Computed values

At the r2SCAN+rVV10 level, polar orthorhombic ZrO₂ (space group 29) with a cation-site Ge fraction of 6.25% (epitaxial constraint: polar phase (001), biaxial strain -1%, orientation of lowest energy for this phase, 1 SQS, Zr₃₀Ge₂O₆₄) shows a mean Bader charge on Ge atoms of 2.52 e, a mean Bader charge on Zr atoms of 2.69 e and a mean Bader charge on O atoms of -1.34 e.